uncovered, distorted (100) face of TaN in its cubic phase, surface Ta atom (bonded to 5 N, and to Cl of the adsorbate; 0.6 Å below the adsorbate-free surface's top heavy atom; one of 2 alike) beside intact adsorbed AlCl3, θ = 0.65 nm⁻²; r2SCAN+rVV10 (remark: the thin slab distorts; the surface is metastable, as it has a lower form); minimum Ta–N bond length: 2.21 Å; longest Ta–N bond length: 2.39 Å; Ta–Cl(ads) bond length: 2.65 Å